With DFT-r2SCAN, we obtain for Na₂MnH₉ (#189) a heat of formation of -0.1 eV per atom.
With DFT-r2SCAN, we obtain for Gd₃Os₂O₁₀ (#2) a heat of formation of -2.5 eV per atom.
With DFT-r2SCAN, we obtain for RbCd(SO₄)₂ (#147) a heat of formation of -1.5 eV per atom.
Calculations on Li₄Fe₂Cr₃Ti₃O₁₆ (#1) with r²SCAN+U yield a heat of formation of -2.5 eV per atom.
Calculations on NH₄LaCl₄ (#88) with DFT-r2SCAN yield a heat of formation of -1.5 eV per atom.
With r²SCAN+rVV10, we obtain for potassium hexaiodorhenate(IV) (#14) a heat of formation of -0.8 eV per atom.
Calculations on Gd₂C₂Cl (#15) with DFT-r2SCAN yield a heat of formation of -1.1 eV per atom.
With r²SCAN+rVV10, we obtain for C₁₂H₃₂Cl₂MgN₄O₆ (#2) a heat of formation of -0.5 eV per atom.